Relaxed structures from a DFT study of the gas-phase addition RuOF4 + NH3 → Ru(NH2)(OH)F4

They can include metastable forms and fragments. Learned potentials proposed many of the starting structures.

A free molecule (4 F, 3 H, 1 N, 1 O and 1 Ru atoms, triplet), relaxed in ωB97X-D3(BJ):
10
pbc="F F F"
Ru -0.38 -0.017 -0.102
F -0.328 -1.803 0.422
F -0.219 1.788 -0.531
F 0.658 -0.44 -1.581
F -1.218 0.424 1.474
N 1.41 0.202 0.927
H 2.322 0.067 0.488
H 1.469 0.452 1.915
O -1.937 -0.218 -1.041
H -1.778 -0.454 -1.971
